Simulation summary

Calculations on CrPd5 [P-62m] with r²SCAN yield a net spin moment of 0.0 μB per atom.

With r²SCAN, we obtain for CaAu2Ge [Cmcm] an ε″ (interband, 3 eV) of 16 and an ε″ (interband, 5 eV) of 5.5.

With r²SCAN, we obtain for Yb2Au [Pnma] an ε″ (interband, 3 eV) of 6.1 and an ε″ (interband, 5 eV) of 4.3.

Calculations on Pd4Cu3Ga2 [P-3m1] with r²SCAN yield an average QTAIM charge of Pd of -0.42 e, an average QTAIM charge of Cu of 0.15 e and an average QTAIM charge of Ga of 0.61 e.

Calculations on Y3Mg8 [R-3m] with r²SCAN yield a Mg–Mg nearest-neighbor distance of 3.07 Å and a first-neighbor distance r(Y–Mg) of 3.13 Å.

With HSE, we obtain for Cs2LaCuCl6 [Fm-3m] a calculated minimum vertical gap between the valence and conduction bands of 4.34 eV and a calculated band gap including spin-orbit coupling of 4.08 eV.

With r²SCAN, we obtain for Ti4AuC2P [P-6m2] a dip position in the reflection spectrum of 560 nm and a dip reflectance of 42 %.

Calculations on Ti4TaGe3 [I4/mcm] with r²SCAN yield a real part of the dielectric constant at a wavelength of 633 nm of 5.7 and an imaginary part of the dielectric function at 633 nm of 18.